DD-PBE0 on HSE06 geometries gives the complex formed by a fluorine dopant on an oxygen site and a nitrogen dopant on an oxygen site in alpha-Al2O3 (charge +1, spin 1/2, about C1 symmetry, nucleus: O with 4 Al at 1.85 to 2.02 Å, 2.64 Å from the atom with the most spin) an a_iso(¹⁷O) of -14.9 MHz, a ¹⁷O dipolar hyperfine coupling T (A∥ = a_iso + 2T) of -6.37 MHz, a ¹⁷O CQ of 2.50 MHz and a ∫(ρ↑ − ρ↓) dV over the atom's Voronoi cell of 0.036 electrons.
r²SCAN on HSE06 geometries predicts that the complex formed by an yttrium dopant on a hafnium site and hydrogen at an interstitial site in HfO2 (Pca21) (charge -1, spin 1/2, about C1 symmetry, nucleus: O with 4 Hf at 2.12 to 2.25 Å and 1 H at 2.32 Å, 2.32 Å from the atom with the most spin) (remark: this charge is never the stable one; the electron may be partly the host's own; in a test radical the isotropic part was over 25% off the all-electron value) has an a_iso(¹⁷O) of -21.8 MHz and a ¹⁷O dipolar hyperfine coupling T (A∥ = a_iso + 2T) of -7.43 MHz.
r²SCAN on HSE06 geometries gives the complex formed by an aluminum dopant on a silicon site and lithium at an interstitial site in α-quartz SiO2 (P3221) (charge +1, spin 1/2, about C1 symmetry, nucleus: O with 2 Si at 1.60 to 1.64 Å, 2.52 Å from the atom with the most spin) (remark: HSE06, which gave the structure, may spread the hole too far; in a test radical the isotropic part was over 25% off the all-electron value) an a_iso(¹⁷O) of -17.1 MHz and a ¹⁷O dipolar hyperfine coupling T (A∥ = a_iso + 2T) of -18.7 MHz.
r²SCAN on HSE06 geometries gives the complex formed by a gallium dopant on a zirconium site and a niobium dopant on a zirconium site in monoclinic ZrO2 (P21/c) (charge -1, spin 1/2, about C1 symmetry, nucleus: O with 3 Zr at 2.15 to 2.27 Å and 1 Nb at 2.25 Å, 2.25 Å from the atom with the most spin) (remark: in a test radical the isotropic part was over 25% off the all-electron value) an a_iso(¹⁷O) of -1.75 MHz and a ¹⁷O dipolar hyperfine coupling T (A∥ = a_iso + 2T) of -2.48 MHz.